DFT results

SevenNet-0+D3(BJ) (machine-learned potential) run on RbNaCdTe2 (rubidium sodium cadmium telluride) (I-4m2, #119) finished: G_Hill = 8.13 GPa, E_Hill = 21.29 GPa, C11 = 33.14 GPa, C12 = 12.63 GPa, C13 = 11.23 GPa, C33 = 31.38 GPa
PBEsol run on KRhO2 (potassium rhodium oxide) (Fd-3m, #227) finished: G_Hill = 84.71 GPa, E_Hill = 213.0 GPa, C11 = 305.5 GPa, C12 = 66.40 GPa, C44 = 67.08 GPa